We ran r2SCAN+rVV10 on orthorhombic Si2CN4 (No. 41) (uniaxially strained by +2.4% along [100], zero transverse strain) and found that its ΔE vs. the undeformed cell is 3.936 meV per atom and its σ (uniaxial, tension positive) is 4.145 GPa. When HfCuGa (P-6m2) is calculated with r²SCAN, the basal-plane resistivity due to electron-phonon scattering at room temperature is 17.15 μΩ cm, the phonon resistivity ρ_ph parallel to c at room temperature is 45.88 μΩ cm, the λ is 0.148 and the electron mean free path at room temperature is 16.81 nm. We ran r²SCAN on VMnAl2 (F-43m) (-2% uniaxial strain along [110]) and found that its volume is 12.6 Å3/atom. When tetragonal Y3Rh2In (No. 123) is calculated with PBEsol, the formation energy is -0.72 eV per atom. We ran r²SCAN on tetragonal Ag2Cu2TiTe4 (No. 121) and found that its volume is 26.6 Å3/atom. When orthorhombic Be2HgSSe2 (No. 36) is calculated with PBEsol (remark: without LO-TO splitting), the maximum zone-center phonon frequency (no LO-TO splitting) is 541 cm⁻¹. When hexagonal CaMg6La (No. 187) is calculated with PBEsol, the incompressibility is 33 GPa. We ran PBEsol on D03 Fe3Ga and found that its magnetization M is 1.49 μB/atom. When hexagonal PdAgO2 (No. 194) is calculated with LDA (VWN), the calculated band-gap energy is 0.00 eV. We ran PBEsol on NbNiSn (F-43m) and found that its average DOS within approximately ±0.2 eV of the Fermi level is 1.253 states/eV per atom, its mean Fermi speed is 2.285 10⁵ m/s, its modulus of rigidity (Hill average) is 70.25 GPa, its E_Hill is 183.7 GPa, its elastic stiffness c11 is 263.4 GPa and its elastic stiffness c12 is 106.4 GPa. When CrAlH6 (R-3) is calculated with HSE06, the calculated band-gap energy is 2.73 eV. We ran HSE06 on rhombohedral Er2In2S (No. 166) and found that its volume is 29.2 Å3/atom. When TiGe3C4 (R3m) is calculated with AM05, the calculated band-gap energy is 0.98 eV. We ran r2SCAN+SOC on tetragonal GdSeF (No. 129) (lattice parameters set to GdSF values) and found that its calculated band-gap energy is 0.61 eV. When CsCl-type ScPt is calculated with revTPSS, the average DOS within approximately ±0.4 eV of the Fermi level is 0.625 states/eV per atom. We ran PBEsol on zinc-blende SiGe (F-43m) (at 1.5 GPa) and found that its volume is 20.9 Å3/atom.